DFT results

At the DFT-PBEsol level, InZnFe6N2 [Fm-3m, No. 225] shows a DOS within ~0.4 eV of EF of 0.979 states/eV per atom, a spin polarization ratio near the Fermi energy of -18.02 % and a max. atomic spin moment ms of 1.589 μ_B.
At the optB88-vdW level, Pb3Ba [R-3m, No. 166] shows a DOS within ~0.4 eV of EF of 0.477 states/eV per atom.